Computed values

When an O atom (neighbours Ga at 1.88 Å (which has 4 O), Zn at 1.96 Å (4 O), In at 2.11 Å (5 O), In at 2.19 Å (5 O); 3.05 Å from the defect) at an O vacancy holding one H (charge +1; as H on metal; the missing O was bonded to 1 In, 1 Ga and 1 Zn; nearest metals Zn at 1.9 Å, Ga at 2.0 Å, In at 2.2 Å, Ga at 2.6 Å and Ga at 2.9 Å) in amorphous InGaZnO₄ (a-InGaZnO₄) is calculated with LAK ΔSCF on r²SCAN geometries (remark: not checked against measurements; a learned potential made the glass; without the cell's charged background, about 0.2 eV higher per unit of positive charge), the core-level O 1s binding-energy shift (relative to its element's mean in the defect-free film) is -0.01 eV.